crystal	functional	remark	result
melt-quenched amorphous Si0.61La0.39O1.313N0.328	r²SCAN+rVV10	a learned potential made the glass; this method failed its lab check; its conductivities tend to be low	κAF(100 K) 0.349 W/m-K; κAF(150 K) 0.467 W/m-K; κAF(200 K) 0.551 W/m-K; κAF(250 K) 0.612 W/m-K; κAF(400 K) 0.718 W/m-K; κAF(500 K) 0.756 W/m-K
melt-quenched amorphous 60.4HfO2-15.7Al2O3-10.1La2O3-13.8TiO2 (mol%)	r²SCAN+rVV10	a learned potential made the glass; this method failed its lab check; its conductivities tend to be low	κAF(600 K) 0.940 W/m-K